{"formula": "Hf₈C₃N₃", "sg": "No. 8", "case": "Cm-ordered, unlike-pair fraction 50%", "xc": "r2SCAN", "density [g/cm³]": 13.11, "mean distance to the nearest neighbour [Å]": 2.236, "lattice constant a [Å]": 10.27, "lattice constant b [Å]": 4.546, "lattice constant c [Å]": 9.138, "β of the conventional cell [°]": 116.5}
{"formula": "CoB", "sg": "No. 62", "case": "[010] axis strained uniaxially by +1.2%", "xc": "rSCAN", "remark": "doubtful", "density of states within about 0.2 eV of the Fermi level [states/eV per atom]": 0.183}
{"formula": "Sr₂HfSnO₆", "sg": "No. 123", "case": "pressure: 4 GPa", "xc": "PBE", "remark": "doubtful", "hole mass (harmonic mean over directions) [m_e]": 1.259}
{"formula": "ordered W₀.₅Mo₀.₅Si₂", "sg": "No. 123", "xc": "PBE", "calculated band gap [eV]": 0.0}